With LDA on r2SCAN+rVV10 geometries, we obtain for a free-standing (100) film of 6 cation layers cut from β (C2/m) Ga2O3 (indexed on a 12.2 × 3.0 × 5.8 Å cell, 2×1 cell, bare, doped with 1 Mg for Ga and 1 interstitial H per 35 Å² cell, dopants in the outermost cation layer) (remark: the same calculation in r2SCAN+rVV10 missed its lab check) an energy of segregation from the centre of the film (negative if favourable) of -0.406 eV per Mg.